| Crystal | Symmetry | System | Functional | Remark | Energy of substitution [eV] |
|---|---|---|---|---|---|
| MgIrP | Pnma | Al-on-Mg substitution, 1 in 8 | vdW-DF-cx | doubtful: it includes the strain energy of another functional's geometry | 0.99 |